Computed values

Crystal; Symmetry; Theory; Energy of formation [eV/atom]
PdSiS3; Pbam; rev-vdW-DF2; -0.55